First-principles data

Crystal, Symmetry, Case, Functional, Remark, Result
Li3TaO4, P2/c, "Li-site Mg (site 3 of 3), 1-in-12 replacement", PBEsol, -, substitutional energy 1.15 eV
Zr3RuZn2, P4/mmm, -, r2SCAN+SOC, -, average DOS within approximately ±0.4 eV of the Fermi level 0.477 states/eV per atom
BaAg2GaGe, P4/nmm, -, PBEsol, -, mean atomic volume 22.3 A^3/atom
MoO2Cl2, Cc, "sheet, 2 layers", r2SCAN+rVV10, doubtful, hole effective mass (harmonic mean over directions) 6.462 m₀